Calculated properties

We ran DFT (r2SCAN) on rhombohedral Ba4HfIr3O12 (space group R-3m) and found that its electronic DOS at the Fermi energy is 0.32 per eV per atom.

We ran DFT (r2SCAN) on tetragonal MnCo2InC (space group P4/mmm) and found that its unscreened plasma energy of the conduction electrons is 1.84 eV, its lowest volume plasmon energy Ep is 15.78 eV, its solar absorptance αs (opaque) is 52 %, its visible transmittance T_vis at a film thickness of 10 nm is 27 % and its mean interband ε″ (800–2500 nm) is 25.

When BiTaO4 (space group C2/c) is calculated with DFT (r2SCAN), the mean atoms-in-molecules (AIM) basin volume for Bi is 19.8 Å^3, the mean atoms-in-molecules (AIM) basin volume for Ta is 9.3 Å^3 and the mean atoms-in-molecules (AIM) basin volume for O is 16.3 Å^3.

We ran DFT (r2SCAN) on trigonal K3AcOs2O9 (space group P-3m1) and found that its mean atomic volume is 14.4 A^3/atom.

We ran DFT (r2SCAN) on tetragonal Sc5Rh4Sn (space group P4/mmm) and found that its plasma energy is 3.87 eV, its √⟨v_F²⟩ is 5.84 ×10⁵ m/s, its ρλ is 20.1 ×10⁻¹⁶ Ω m², its ωp,min is 3.59 eV, its largest principal value of ωp is 4.01 eV and its product of resistivity and electron mean free path along the most favourable axis is 19.1 ×10⁻¹⁶ Ω m².

We ran DFT (r2SCAN) on trigonal BiPtSbO6 (space group P-31c) and found that its electron DOS effective mass is 3.0 m0, its effective DOS Nc (T = 300 K) is 1.3e+20 per cm³, its energy offset of the second conduction band from the first is 0.43 eV, its hole effective mass mp* is 1.7 m0, its valence band DOS mass is 3.0 m0 and its hole effective density of states (Nv) at room temperature is 1.3e+20 per cm³.

When 2H-copper scandium oxide (space group P6_3/mmc) is calculated with DFT (r2SCAN), the average Bader charge of Cu is 0.58 e, the average Bader charge of Sc is 2.09 e and the average Bader charge of O is -1.34 e.

When orthorhombic Ca2ScAlSe5 (space group Cmc2_1) is calculated with hybrid DFT (HSE06), the computed E_gap is 2.34 eV.

We ran r2SCAN+rVV10 on tetragonal KBrF (space group I4/mmm) and found that its electron effective mass is 1.40 m0.

When monoclinic ferrous pyrophosphate (space group C2/m) is calculated with r2SCAN+U, the electron effective mass is 1.50 m0.

When tetragonal lead sulfide (space group I4/mmm) is calculated with r2SCAN shifted to the HSE06 gap + spin-orbit coupling, the ordinary refractive index at 589 nm is 4.43 and the refractive index along the c axis at 589 nm is 3.37. In the lab, PbS (Fm-3m) shows a refractive index of 4.19 (at 6000 nm) and a refractive index of 4.1 (bulk).

We ran DFT (r2SCAN) on tetragonal TiRhAuZn (space group P4mm) and found that its number of electrons in occupied 3d states per Ti atom is 2.8, its occupied Ti 3d band centre relative to EF is -2.32 eV, its number of electrons in occupied 4d states per Rh atom is 8.5, its occupied Rh 4d band centre relative to EF is -3.06 eV, its number of electrons in occupied 5d states per Au atom is 9.7 and its occupied Au 5d band centre relative to EF is -5.19 eV.